Simulation summary

monoclinic HfO2 (P21/c), Ca on Hf's site next to Nb on Hf's site, charge -2, spin 1/2, about C1 symmetry, nucleus: O with 3 Hf at 2.08 to 2.28 Å and 1 Nb at 2.27 Å, 2.27 Å from the atom with the most spin | r2SCAN on HSE06 geometries (remark: the sign means little, as η is near 1) | electric quadrupole interaction constant eQV_zz/h of O-17 -1.00 MHz
(101) surface of α-cristobalite SiO$_2$ with 4.9 Q³ silanols/nm², band of the umbrella of CH3 bonded to N (one mode per cell) at the reacting site after the step O-HfCl3* + MeNH2 → O-HfCl2(NHMe)* + HCl (earlier: HfCl4 binds at O-H and loses Cl as HCl), in-plane cell area of 1.6 nm² | PBEsol (remark: not checked against measurements; another conformer than in r2SCAN+rVV10; the product may have lower forms) | infrared intensity per cell for polarization perpendicular to the surface 0.3 km/mol
atomic Ni coadsorbed with a pre-existing CH$_3$ adlayer (5.2 nm⁻²) on Si-terminated NiSi$_2$(111), in-plane cell area 1.15 nm² | rev-vdW-DF2 | d(Ni_ads–Si_surf), shortest 2.21 Å | shortest bond from adsorbate Ni to surface Ni 2.57 Å
Ru (P6$_3$/mmc, #194), cleavage through a sheet of Al on Ru sites in the (0001) plane, 7.9 Al atoms/nm² (1 per 2 primitive surface cells), charge-neutral supercell, cleaved between atomic layers 2.13 Å apart | r2SCAN (remark: r2SCAN probably overstates the clean faces' magnetism) | maximum atomic moment m$_{max}$ at a rigid cleavage opening of 0.45 Å 0.37 μ_B | maximum atomic moment m$_{max}$ at a rigid cleavage opening of 0.54 Å 0.41 μ_B | maximum atomic moment m$_{max}$ at a rigid cleavage opening of 0.65 Å 0.44 μ_B | maximum atomic moment m$_{max}$ at a rigid cleavage opening of 0.9 Å 0.48 μ_B | maximum atomic moment m$_{max}$ at a rigid cleavage opening of 1.4 Å 0.49 μ_B | maximum atomic moment m$_{max}$ at a rigid cleavage opening of 2.2 Å 0.51 μ_B